CaCu3Ti4O12 (space group Im-3) was studied in DFT-r2SCAN, where its field gradient Vzz (Ca) equals 0.00 ×10²¹ V/m², its field gradient Vzz (Cu) equals -9.53 ×10²¹ V/m², its field gradient's asymmetry (Cu) equals 0.10, its quadrupole coupling size (Cu) equals 50.7 MHz, its highest NQR line (Cu) equals 25.4 MHz and its field gradient Vzz (Ti) equals -0.72 ×10²¹ V/m².
Within DFT-r2SCAN, LaNiCuAl5 (space group Imm2) is found to have a field gradient Vzz (La) of 11.6 ×10²¹ V/m², a field gradient's asymmetry (La) of 0.07, a quadrupole coupling size (La) of 57.9 MHz, a highest NQR line (La) of 12.4 MHz, a field gradient Vzz (Ni) of 1.98 ×10²¹ V/m² and a field gradient's asymmetry (Ni) of 0.76.
Within DFT-r2SCAN, cubic ZrCd$_3$ (space group Pm-3m) is found to have a field gradient Vzz (Zr) of 0.00 ×10²¹ V/m², a field gradient Vzz (Cd) of 9.64 ×10²¹ V/m² and a field gradient's asymmetry (Cd) of 0.00.
Within r2SCAN+U+rVV10, orthorhombic Cs$_2$CoI$_4$ (space group Pnma) is found to have a field gradient Vzz (Co) of -0.94 ×10²¹ V/m², a field gradient's asymmetry (Co) of 0.85, a quadrupole coupling size (Co) of 9.55 MHz and a highest NQR line (Co) of 1.89 MHz.
triclinic CuBrCl$_3$ (space group P-1) was studied in r2SCAN+rVV10, where its field gradient Vzz (Cu) equals -14.3 ×10²¹ V/m², its field gradient's asymmetry (Cu) equals 0.05, its quadrupole coupling size (Cu) equals 75.8 MHz, its highest NQR line (Cu) equals 37.9 MHz, its field gradient Vzz (Br) equals 90.6 ×10²¹ V/m² and its field gradient's asymmetry (Br) equals 0.25.
CoTiNbO6 (space group P42nm) was studied in r2SCAN+U, where its field gradient Vzz (Co) equals -2.78 ×10²¹ V/m², its field gradient's asymmetry (Co) equals 0.76, its quadrupole coupling size (Co) equals 28.2 MHz, its highest NQR line (Co) equals 5.67 MHz, its field gradient Vzz (Ti) equals 1.89 ×10²¹ V/m² and its field gradient's asymmetry (Ti) equals 0.93.
Within DFT-r2SCAN, Sr3CdPtO6 (space group R-3c) is found to have a field gradient Vzz (O) of 10.5 ×10²¹ V/m², a field gradient's asymmetry (O) of 0.47, a quadrupole coupling size (O) of 6.51 MHz and a highest NQR line (O) of 1.88 MHz.
W3Mn8Al (space group P3m1) was studied in DFT-r2SCAN, where its field gradient Vzz (Al) equals -0.86 ×10²¹ V/m², its field gradient's asymmetry (Al) equals 0.71, its quadrupole coupling size (Al) equals 3.05 MHz and its highest NQR line (Al) equals 0.846 MHz.
C16H11BrO (space group Pc) was studied in r2SCAN+rVV10, where its field gradient Vzz (O) equals -16.0 ×10²¹ V/m², its field gradient's asymmetry (O) equals 0.09, its quadrupole coupling size (O) equals 9.88 MHz, its highest NQR line (O) equals 2.96 MHz, its field gradient Vzz (Br) equals 71.9 ×10²¹ V/m² and its field gradient's asymmetry (Br) equals 0.10.
Within DFT-r2SCAN, tetragonal ZrFe$_2$SiP (space group I4mm) is found to have a field gradient Vzz (Si) of 2.62 ×10²¹ V/m², a field gradient's asymmetry (Si) of 0.00, a field gradient Vzz (P) of 2.92 ×10²¹ V/m² and a field gradient's asymmetry (P) of 0.00.
Ti5Sn3B (space group P63/mcm) was studied in DFT-r2SCAN, where its field gradient Vzz (Sn) equals -15.4 ×10²¹ V/m², its field gradient's asymmetry (Sn) equals 0.60, its field gradient Vzz (B) equals 0.48 ×10²¹ V/m², its field gradient's asymmetry (B) equals 0.00, its quadrupole coupling size (B) equals 0.474 MHz and its highest NQR line (B) equals 0.237 MHz.
trigonal MnCoZn (space group P3m1) was studied in DFT-r2SCAN, where its field gradient Vzz (Mn) equals 0.57 ×10²¹ V/m², its field gradient's asymmetry (Mn) equals 0.00, its quadrupole coupling size (Mn) equals 4.51 MHz, its highest NQR line (Mn) equals 1.35 MHz, its field gradient Vzz (Co) equals 3.67 ×10²¹ V/m² and its field gradient's asymmetry (Co) equals 0.00.